RPBE//rev-vdW-DF2 predicts that surface-bound N(CH<sub>3</sub>)<sub>2</sub> on the (110) facet of tungsten (1.14 nm² of surface per periodic cell) (remark: a forced packing, past saturation) has a mean formation energy per adsorbate (6.1 per nm², against CH4(g), NH3(g) and H2(g)) of 2.97 eV and a mean formation energy per adsorbate (7.0 per nm², against CH4(g), NH3(g) and H2(g)) of 3.72 eV. ωB97M-V/SMD//B3LYP-D4 gives the aqueous-phase reaction between HF and Ge(OH)<sub>3</sub>(SiH<sub>3</sub>) forming GeF(OH)<sub>3</sub> and SiH<sub>4</sub> (1 M in pure H2O, no dissociation, no explicit solvent waters) (remark: checked against only a few measurements; the continuum hydrates HF too weakly) a Gibbs energy of reaction at 25 °C of -53.8 kJ/mol and an electronic energy of reaction of -44.2 kJ/mol. r2SCAN+rVV10 gives antipolar orthorhombic (Pbca) ZrO2 with Sr on 3.12% of the cation sites and compensating vacancies on 1.56% of the O sites (clamped to the polar phase's (001) plane at +1% biaxial strain, in its own lowest orientation, one quasi-random Zr31SrO63 cell) a mean Bader charge of Sr of 1.60 e, a mean Bader charge of Zr of 2.69 e and a mean Bader charge of O of -1.35 e. RPBE + dilute-defect thermodynamics gives V<sub>Pt</sub> in PtAl in P2<sub>1</sub>3 (remark: not checked against measurements) an effective formation energy at low temperature (stoichiometric crystal) of 1.41 eV. LAK on r2SCAN geometries gives a Zn atom (bonded to 4 O; 3.48 Å from the defect) at an O vacancy holding one H (charge -1; as H on metal; the missing O was bonded to 1 In, 1 Ga and 2 Zn; nearest metals Zn at 1.6 Å, Zn at 1.9 Å, Ga at 2.2 Å, In at 2.6 Å and Ga at 3.0 Å) in a-InGaZnO<sub>4</sub> model prepared by cooling at 3 K/ps (remark: such values missed their lab check; a learned potential made the glass; metals trap two of the electrons, and in HSE06 such forms are almost never as stable as charge +1) a quadrupole coupling C_Q of ⁶⁷Zn of 24.5 MHz. r2SCAN ΔSCF on r2SCAN+rVV10 geometries gives a Ta atom (bonded to 5 Cl, and to O of the surface) of intact adsorbed TaCl5 on (2×2)-O_hcp/Ru(0001) at θ_O = 0.25 (surface coverage 0.99 nm⁻²) (remark: its lab check passed, but had no case like this; its calibration, in a metal, may not carry over; less sure for a transition metal in a compound) a core-level Ta 4f7/2 binding energy (from the Fermi level, calibrated to one measured line) of 24.78 eV. PBEsol + Boltzmann transport with a constant relaxation time gives CsCl-type ScRh (r2SCAN-relaxed structure) (remark: the same calculation in r2SCAN missed its lab check on Hall coefficients for a constant mean free path) an ordinary weak-field Hall coefficient at 295 K (negative if electron-like) of 3.97 ×10⁻¹⁰ m³/C. rev-vdW-DF2 predicts that the band of the torsion of OH bonded to Si (mixed with the Si-O stretch of OH bonded to Hf and Si; bend of OH bonded to Hf; one mode per cell) at the reacting site after the step O-HfCl3* + H2O → O-HfCl2(OH)* + HCl (earlier: HfCl4 binds at O-H and loses Cl as HCl) on hydroxylated (101) face of α-cristobalite SiO<sub>2</sub> with 4.9 OH nm⁻² present as single silanols (cell covering 1.6 square nanometres) (remark: such values missed their lab check in r2SCAN+rVV10; the product may have lower forms) has a harmonic wavenumber of 792 cm-1.